[PBEsol on rescaled r²SCAN geometries] Mo (molybdenum) (Im3̄m), pair of substitutional silver (replacing molybdenum) and interstitial oxygen atoms, supercell with 108 lattice sites (remark: not checked against measurements; the interaction reaches far, so further shells and periodic images may matter): binding energy of the lowest-energy configuration found (positive = attractive) = 0.589 eV
[r2SCAN meta-GGA] Cu (copper) (Fm3̄m), substitutional Ni-P pair (both on Cu sites), supercell with 108 lattice sites (remark: this method missed its lab check on indium's pairs in Cu and Ag): binding energy of the lowest-energy configuration found (positive = attractive) = 0.152 eV
[r2SCAN meta-GGA] Ru (ruthenium metal) (P6₃/mmc), pair of substitutional molybdenum (replacing ruthenium) and interstitial nitrogen atoms, separated by 3.63 Å, 2 host atoms adjacent to both, 6 Ru around N, 96-site supercell (remark: not checked against measurements; may not be converged with the k-mesh): binding energy (positive for attraction) = 0.033 eV
[r2SCAN meta-GGA] Co (Fm-3m), Mn-F pair (Mn on Co's site and F off-centre on a vacant Co site), 108-site supercell (remark: this method missed its lab check on indium's pairs in Cu and Ag; r2SCAN overstates cobalt's moment; may include binding to the vacancy beside F): binding energy of the lowest-energy configuration found (positive = attractive) = 0.188 eV
[HSE06+rVV10 on r²SCAN+rVV10 geometries] lone hafnium adatom on suspended monolayer 1H-WSe₂ with one W and three of its coordinating Se atoms missing, cut from the upper surface (remark: the same calculation in r2SCAN+rVV10 missed its lab check): E_ads at the most favorable site, referenced to the isolated atom, positive for binding = 8.61 eV, ΔE_min (ref. adatom on pristine sheet) = -6.96 eV
[RPBE on r²SCAN+rVV10 geometries] Ca single atom on defective free-standing 1H-MoSe₂ monolayer with a seven-atom vacancy (1 Mo + its 6 Se neighbours) (remark: the same calculation in r2SCAN+rVV10 missed its lab check; the empty opening is metastable): E_ads at the most favorable site, referenced to the isolated atom, positive for binding = 4.65 eV, saddle-point energy for passing through, measured from the free-atom limit = -4.40 eV, ΔE_min (ref. adatom on pristine sheet) = -4.21 eV, energy at the through-sheet saddle point with respect to an adatom on the defect-free sheet = -3.96 eV
[rev-vdW-DF2 on r²SCAN+rVV10 geometries] one B atom on unsupported pristine monolayer MoS₂ in the 1H phase (remark: barely checked against measurements): binding energy Eb at the lowest-energy site (with respect to the isolated atom, positive for binding) = 2.68 eV
[RPBE on r²SCAN+rVV10 geometries] single Cd atom on freestanding 1H-MoTe₂ monolayer with an Te divacancy formed by removing the top and bottom Te atoms of one column (remark: the same calculation in r2SCAN+rVV10 missed its lab check; at its deepest site the atom has taken the place of one Mo, which it pushed off): E_ads at the most favorable site, referenced to the isolated atom, positive for binding = -0.61 eV, ΔE_min (ref. adatom on pristine sheet) = 0.47 eV